Compound & Space group & Method & Bulk modulus B [GPa] \\
\hline
TiAg$_{4}$S$_{4}$ & I-42m & PBEsol & 57 \\
Cu$_{2}$Ni$_{3}$Y & P6/mmm & PBEsol & 155 \\
Ga$_{4}$Ir$_{3}$Ru & Im-3m & PET-OMAD-S (machine-learned potential) & 218 \\
ScCaCsF$_{6}$ & P-6 & PET-MAD-S 1.6 (machine-learned potential) & 80 \\
Sr3Hf2TiPt6 & Cmmm & PET-OMat-S (machine-learned potential) & 90 \\
Sn$_{3}$Ni$_{2}$ & P-3m1 & MACE-MPA-0 (machine-learned potential) & 81 \\
CuAg3Si2Se6 & P1 & PET-OMat-S (machine-learned potential) & 50 \\
NbZrSc$_{2}$Ge$_{2}$ & P-4m2 & MACE-MPA-0 (machine-learned potential) & 100 \\